Simulation summary

## amorphous ternary oxide containing gallium and zinc in a mole ratio of 5 to 1, O atom (bonded to 2 Ga and 1 Zn; 2.94 Å from the defect) at an O vacancy (charge +2; the missing O was bonded to 2 Ga and 1 Zn; nearest metals Ga at 2.1 Å, Ga at 2.5 Å, Zn at 2.6 Å, Ga at 2.9 Å and Ga at 3.3 Å)
r²SCAN results
remark: such values missed their lab check; a learned potential made the glass; includes a lasting rearrangement of the glass
quadrupole coupling C_Q of ¹⁷O: 6.13 MHz
field-gradient asymmetry η: 0.23